DFT results

1. OH-terminated α-cristobalite SiO2(101) with 4.9 single Si-OH groups per nm², band of the rock of CH3 bonded to Si (mixed with the antisymmetric Si-C stretch of CH3 bonded to Si; the 2nd highest in wavenumber of 3 such; 2 modes per cell) at the reacting site before the step O-SiMe3* + ZrCp(NMe2)3 → O-Zr(C5H5)(NMe2)2* + SiMe3(NMe2) (earlier: SiMe3(NMe2) binds at O-H and loses NMe2 as HNMe2), supercell cross-section 1.6 nm²: PBEsol (remark: such values missed their lab check in r2SCAN+rVV10) mean harmonic wavenumber weighted by IR intensity 739 cm⁻¹